Simulation summary

With r²SCAN+rVV10, we obtain for ordered Ta<sub>0.5</sub>Nb<sub>2.5</sub>Te<sub>2</sub> (space group P4/mmm) (wavelength: 633, thickness: 10) a minimum plasma frequency over polarization directions of 1.36 eV, a principal plasma energy ratio ħω_p,mid/ħω_p,max of 1, a reflectance R at λ = 633 nm of 49 %, a plasmonic figure of merit −ε′/ε″ at 633 nm of 0.00, a perceptual lightness L* of 74 and an a* (redness/greenness) of 1.

Calculations on Tl<sub>2</sub>Mg<sub>3</sub>Cl<sub>6</sub> (space group P-3m1) with r²SCAN+rVV10 yield a minimum plasma frequency over polarization directions of 0.00 eV, an α<sub>sol</sub> (flat surface) of 53 %, a plasmonic figure of merit −ε′/ε″ at 633 nm of 0.00, a reflectance R at λ = 633 nm of 50 % and a variation of reflectance R with polarisation at 633 nm of 47 points.

Calculations on Na<sub>2</sub>Cu<sub>2</sub>S<sub>2</sub>Br (space group R-3m) with r²SCAN+rVV10 yield a minimum plasma frequency over polarization directions of 0.33 eV, an α<sub>sol</sub> (flat surface) of 71 %, a plasmonic figure of merit −ε′/ε″ at 1064 nm of 2.89, a reflectance R at λ = 1064 nm of 59 %, a visible light transmission (VLT) at 10 nm film thickness of 89 % and a variation of reflectance R with polarisation at 1064 nm of 77 points.

With GGA-PBEsol, we obtain for YCoAlSi (space group Cmcm) (wavelength: 633, thickness: 10) a minimum plasma frequency over polarization directions of 3.47 eV, a reflectance R at λ = 633 nm of 45 %, a plasmonic figure of merit −ε′/ε″ at 633 nm of 0.11, a perceptual lightness L* of 70, an a* (redness/greenness) of 4 and a color coordinate b* of -4.